Simulation summary

Calculations on MgSe2 (#166) (+2.4% (0001) biaxial strain) with hybrid DFT (HSE06) yield a strain normal to the (0001) plane of -0.937 %.

With RPA@r2SCAN, we obtain for ordered Sr0.25Ca0.75O (#221) an energy of mixing from SrO and CaO in the Fm-3m structure of 37.16 meV/atom.

With DFT (r2SCAN), we obtain for Y2C3N6 (#12) (-3% (001) biaxial strain) an energy relative to the unstrained cell of 13.20 meV/atom and a mean in-plane stress, positive in tension of -5.809 GPa.

Calculations on Co2AlGe2 (#164) (+2% (0001) biaxial strain) with PET-OMat-S (machine-learned potential) (remark: without LO-TO splitting) yield a top optical phonon of 314 cm-1.

Calculations on MoTaC2 (#156) with vdW-DF-C09 yield a density of states within about 0.2 eV of the Fermi level of 0.450 states/eV per atom.

With EAM (force field), we obtain for AuAg2 (#71) a volume of 16.8 Å³/atom.

With TM, we obtain for CdZn2SeTe2 (#156) a volume of 28.0 Å³/atom.

Calculations on TePI (#156) with rVV10 yield an elastic constant C13 of 16.19 GPa, an elastic constant C33 of 36.93 GPa, an elastic constant C44 of 13.87 GPa and a Poisson's ratio (Hill average) of 0.259.

Calculations on YScAg (I4mm) with DFT (r2SCAN) yield a lattice constant a of 3.465 Å, a lattice constant c of 12.27 Å, a density of 5.449 g/cm³ and a mean distance to the nearest neighbour of 2.999 Å.

With PET-OMAD-S (machine-learned potential), we obtain for Ti3Ir2Ga3 (#189) a shear modulus (Hill average) of 67.56 GPa, a Young's modulus (Hill average) of 177.2 GPa, an elastic constant C11 of 230.9 GPa, an elastic constant C12 of 135.8 GPa, an elastic constant C13 of 104.8 GPa and an elastic constant C33 of 257.0 GPa.

Calculations on SiGeS2Se2 (P1) with RPA@r2SCAN yield an energy of mixing from GeSSe and SiSSe in the Cc structure of -1.186 meV/atom.

With r2SCAN+D3(BJ), we obtain for CrSiTe3 (R-3) (+0.8% uniaxial strain along [1-100]) a lowest optical phonon at the zone centre (negative if imaginary) of 80.43 cm⁻¹.

Calculations on RhCu4 (C2/m) with DFT (LDA) yield a density of states within about 0.4 eV of the Fermi level of 0.588 states/eV per atom.

With PET-OMAD-S (machine-learned potential), we obtain for Y3InSc4Te4 (#107) a volume of 24.7 Å³/atom.

Calculations on ordered AuAlSTe0.5Se0.5 (#1) with B3PW91 yield a theoretical band gap of 2.94 eV.

Calculations on Sr2ScRuO6 (Fm-3m) with DFT-PBEsol (remark: not the ground state) yield an energy of formation of -2.56 eV/atom.

With hybrid DFT (HSE06), we obtain for VWC (#157) (using the TiWC cell parameters) a theoretical band gap of 0.00 eV.

With hybrid DFT (HSE06), we obtain for SrPdAuSi2 (I-4m2) (+2.4% uniaxial strain along [110]) a lowest optical phonon at the zone centre (negative if imaginary) of 47.13 cm⁻¹.

With HSE06+D3(BJ), we obtain for Hf3PtSe8 (P-3m1) an energy of formation of -1.26 eV/atom.

Calculations on TlAlPAs (#160) with SCAN+rVV10 yield a mean electron mass of 0.04 m_e.

With SevenNet-0 (machine-learned potential), we obtain for Mg2CdPt3Zn2 (#71) a shear modulus (Hill average) of 25.87 GPa, a Young's modulus (Hill average) of 72.13 GPa, a Poisson's ratio (Hill average) of 0.394, a longitudinal speed of sound in a polycrystal of 3.611 km/s, a transverse speed of sound in a polycrystal of 1.510 km/s and an elastic Debye temperature of 201.6 K.

Calculations on WSTe (#160) (under an applied pressure of 1.5 GPa) with HSE06+D3(BJ) yield a theoretical smallest direct gap of 2.021 eV.

With MACE-MPA-0 (machine-learned potential), we obtain for Sc2HfAg (#123) (remark: without LO-TO splitting) a top optical phonon of 176 cm-1.

With B1WC, we obtain for CaMgTe2 (P4/mmm) a theoretical band gap of 0.91 eV.